Simulation summary

Within PBEsol + non-self-consistent spin-orbit coupling on rescaled r2SCAN geometries, a substrate-free layer, 2.27 nm thick, parallel to the (110) plane of MoSi2 in #139 (10 atomic layers thick, [1-10] transport direction, T = 300 K) (remark: not checked against measurements) is found to have a width-normalized ballistic conductance at ΔE_F = -0.2 eV of 5.03 G₀/nm, a width-normalized ballistic conductance at ΔE_F = -0.1 eV of 4.89 G₀/nm, a width-normalized ballistic conductance at ΔE_F = +0.1 eV of 10.6 G₀/nm and a width-normalized ballistic conductance at ΔE_F = +0.2 eV of 10.3 G₀/nm.
Within DFT (r2SCAN), a substrate-free layer, 0.71 nm thick, parallel to the (001) plane of TiSi2 in #63 (4 atomic layers thick, [1-10] transport direction, T = 300 K) (remark: not checked against measurements) is found to have a width-normalized ballistic conductance at ΔE_F = -0.2 eV of 5.04 G₀/nm, a width-normalized ballistic conductance at ΔE_F = -0.1 eV of 5.38 G₀/nm, a width-normalized ballistic conductance at ΔE_F = +0.1 eV of 4.22 G₀/nm and a width-normalized ballistic conductance at ΔE_F = +0.2 eV of 3.17 G₀/nm.
A substrate-free layer, 2.92 nm thick, parallel to the (111) plane of TaN in #225 (23-atomic-layer slab, Ta termination on both surfaces, 300 K, current ∥ [10-1]) was studied in PBEsol + non-self-consistent spin-orbit coupling on rescaled r2SCAN geometries (remark: not checked against measurements), where its ballistic conductance divided by width (G_b/W) equals 32.8 G₀/nm, its Sharvin conductance per unit area equals 0.874 ×10¹⁵ S/m², its (G_bal/A)/(G_bal/A)_bulk equals 0.555 and its conductivity relative to bulk at the same constant relaxation time equals 0.364.
A free-standing 0.46 nm thick (10-10) film of Al3Ir in P63/mmc (4 atomic layers, both faces Al-terminated, 300 K, current along [0001]) was studied in PBEsol + non-self-consistent spin-orbit coupling on rescaled r2SCAN geometries (remark: not checked against measurements; partly reconstructed from the ideal cut), where its ballistic conductance divided by width (G_b/W) equals 2.91 G₀/nm, its Sharvin conductance per unit area equals 0.488 ×10¹⁵ S/m², its (G_bal/A)/(G_bal/A)_bulk equals 1.29 and its conductivity relative to bulk at the same constant relaxation time equals 1.14.
A substrate-free layer, 0.87 nm thick, parallel to the (0001) plane of TaSi2 in #180 (4 atomic layers thick, [10-10] transport direction, T = 300 K) was studied in RPBE on rescaled r2SCAN geometries (remark: not checked against measurements), where its width-normalized ballistic conductance at ΔE_F = -0.2 eV equals 6.14 G₀/nm, its width-normalized ballistic conductance at ΔE_F = -0.1 eV equals 6.22 G₀/nm, its width-normalized ballistic conductance at ΔE_F = +0.1 eV equals 6.56 G₀/nm and its width-normalized ballistic conductance at ΔE_F = +0.2 eV equals 6.38 G₀/nm.
A substrate-free layer, 2.23 nm thick, parallel to the (100) plane of TaC in #225 (10 atomic layers thick, [001] transport direction, T = 300 K) was studied in RPBE on rescaled r2SCAN geometries (remark: not checked against measurements), where its width-normalized ballistic conductance at ΔE_F = -0.2 eV equals 23.6 G₀/nm, its width-normalized ballistic conductance at ΔE_F = -0.1 eV equals 24.6 G₀/nm, its width-normalized ballistic conductance at ΔE_F = +0.1 eV equals 26.8 G₀/nm and its width-normalized ballistic conductance at ΔE_F = +0.2 eV equals 31.0 G₀/nm.
A substrate-free layer, 2.97 nm thick, parallel to the (112) plane of Al3Ti in #139 (D0_22, 13 atomic layers thick, T = 300 K, transport along [11-1]) was studied in RPBE on rescaled r2SCAN geometries (remark: not checked against measurements; functionals differ widely on its moments), where its width-normalized ballistic conductance at ΔE_F = -0.2 eV equals 16.6 G₀/nm, its width-normalized ballistic conductance at ΔE_F = -0.1 eV equals 14.8 G₀/nm, its width-normalized ballistic conductance at ΔE_F = +0.1 eV equals 12.9 G₀/nm and its width-normalized ballistic conductance at ΔE_F = +0.2 eV equals 12.0 G₀/nm.
Within RPBE on rescaled r2SCAN geometries, a substrate-free layer, 0.45 nm thick, parallel to the (100) plane of OsAl in #221 (3-atomic-layer slab, Al termination on both surfaces, 300 K, current ∥ [011]) (remark: not checked against measurements; the relaxation wasn't fully converged) is found to have a ballistic conductance divided by width (G_b/W) of 3.23 G₀/nm, a Sharvin conductance per unit area of 0.550 ×10¹⁵ S/m², a (G_bal/A)/(G_bal/A)_bulk of 0.413, a conductivity relative to bulk at the same constant relaxation time of 0.317 and a majority-spin ballistic conductance fraction G_maj/(G_maj + G_min) of 72 %.
Within PBEsol on rescaled r2SCAN geometries, a substrate-free layer, 1.49 nm thick, parallel to the (110) plane of AuAl2 in #225 (7 atomic layers thick, [001] transport direction, T = 300 K) (remark: not checked against measurements) is found to have a width-normalized ballistic conductance at ΔE_F = -0.2 eV of 13.7 G₀/nm, a width-normalized ballistic conductance at ΔE_F = -0.1 eV of 13.1 G₀/nm, a width-normalized ballistic conductance at ΔE_F = +0.1 eV of 11.3 G₀/nm and a width-normalized ballistic conductance at ΔE_F = +0.2 eV of 9.65 G₀/nm.
A substrate-free layer, 1.53 nm thick, parallel to the (111) plane of Al2Sc in #227 (13 atomic planes, Al termination top and bottom, bulk-truncated d_12(Al–Sc) = 1.64 Å, 300 K, I ∥ [10-1]) was studied in PBEsol on rescaled r2SCAN geometries (remark: not checked against measurements), where its width-normalized ballistic conductance at ΔE_F = -0.2 eV equals 10.7 G₀/nm, its width-normalized ballistic conductance at ΔE_F = -0.1 eV equals 9.18 G₀/nm, its width-normalized ballistic conductance at ΔE_F = +0.1 eV equals 8.21 G₀/nm and its width-normalized ballistic conductance at ΔE_F = +0.2 eV equals 6.72 G₀/nm.
A substrate-free layer, 0.66 nm thick, parallel to the (101) plane of Pt2Si in #139 (6 atomic planes, Pt termination top and bottom, bulk-truncated d_12(Pt–Si) = 0.82 Å, 300 K, I ∥ [010]) was studied in PBEsol on rescaled r2SCAN geometries (remark: not checked against measurements), where its width-normalized ballistic conductance at ΔE_F = -0.2 eV equals 4.07 G₀/nm, its width-normalized ballistic conductance at ΔE_F = -0.1 eV equals 4.11 G₀/nm, its width-normalized ballistic conductance at ΔE_F = +0.1 eV equals 4.31 G₀/nm and its width-normalized ballistic conductance at ΔE_F = +0.2 eV equals 4.88 G₀/nm.
A substrate-free layer, 3.04 nm thick, parallel to the (112) plane of TaP in #109 (thickness: 28 atomic layers, surfaces: nonequivalent, top termination: Ta, temperature: 300 K, current direction: [1-10]) was studied in PBEsol on rescaled r2SCAN geometries (remark: not checked against measurements; functionals differ widely on its moments), where its ballistic conductance divided by width (G_b/W) equals 4.44 G₀/nm, its Sharvin conductance per unit area equals 0.114 ×10¹⁵ S/m², its (G_bal/A)/(G_bal/A)_bulk equals 2.10 and its conductivity relative to bulk at the same constant relaxation time equals 0.765.